Computed values

compound, space group, system, functional, result
SbBr₃, No. 2, under 3 GPa, r2SCAN+D3(BJ), lowest optical phonon frequency at Γ (imaginary shown as negative) -25.73 cm^-1
In₃BP₃As, No. 8, -, r²SCAN, ρ 4.866 g/cc; mean distance to the closest neighbouring atom 2.299 Å; a-axis lattice constant 13.13 Å; b lattice parameter 3.956 Å; unit-cell parameter c 6.953 Å; angle β between the conventional lattice vectors a and c 98.73 °